DFT results

| Crystal | System | Method | Remark | Total energy referenced to the polar state [meV per 5-atom cell] |
|---|---|---|---|---|
| an α-In2Se3-type monolayer of In2S3 | at +4% biaxial strain, in a form with sixfold metals and the middle anion moved towards a lower metal, on the polar form's lattice | LDA | not checked against measurements | 60.05 |